C<sub>2</sub>GdW (#62) was studied in the RPA on formation and cohesion (on r2SCAN's orbitals), where its RPA-calculated E<sub>form</sub> equals -0.33 eV per atom.
Within the RPA on formation and cohesion (on r2SCAN's orbitals), ZnAl2O4 spinel (Fd-3m) is found to have a RPA-calculated E<sub>form</sub> of -3.00 eV per atom and an E<sub>coh</sub> (RPA) of 5.49 eV per atom. As measured, ZnAl2O4 (Fd-3m) has a formation enthalpy of -2071 kJ/mol, or -3.0668 eV/atom (298 K).